Calculated properties

crystal  symmetry  method  remark  B/G ratio  longitudinal wave velocity [km s⁻¹]  S-wave velocity VS [km s⁻¹]  Debye velocity [km s⁻¹]  Debye temperature θD [K]  theoretical minimum κL [W/mK]
Mn1 Mo1 Pd4  P4/mmm  r2SCAN  metallic, and in good metals electrons carry most of the heat  2.35  5.19  2.70  3.03  367  0.98
Fe2 Ge1 Si1 Y1  I4mm  r2SCAN  metallic, and in good metals electrons carry most of the heat  1.81  5.81  3.28  3.65  430  1.1
AgIn(SeO4)2  C2/m  r2SCAN  -  1.94  3.73  2.06  2.29  280  0.73
Be1 Cd3 S4  P-43m  r2SCAN  -  2.81  4.74  2.33  2.62  278  0.66
Ir2 Nb3 Rh1  P4/mmm  r2SCAN  metallic, and in good metals electrons carry most of the heat  2.64  5.41  2.72  3.05  362  0.96
Cr4 Ir5 V1  P4/mmm  r2SCAN  metallic, and in good metals electrons carry most of the heat  1.80  5.21  2.95  3.28  408  1.1
In1 La4 Ru1  F-43m  r2SCAN  metallic, and in good metals electrons carry most of the heat  2.80  3.26  1.60  1.80  173  0.37
SrAuAs  P63/mmc  r2SCAN  -  1.76  3.72  2.12  2.35  240  0.52
Cr2 Na2 S6 Ti1  C2/m  r2SCAN  -  1.57  5.55  3.26  3.61  401  0.93
Cu1 Ga2 Y1 Zn1  I-4m2  r2SCAN  metallic, and in good metals electrons carry most of the heat  1.97  4.84  2.66  2.97  341  0.84
cubic Hf3N4  I-43d  r2SCAN  -  1.85  5.35  3.00  3.34  450  1.3
Mg1 Se5 Y4  I4/m  r2SCAN  metallic, and in good metals electrons carry most of the heat  2.15  4.81  2.58  2.88  300  0.68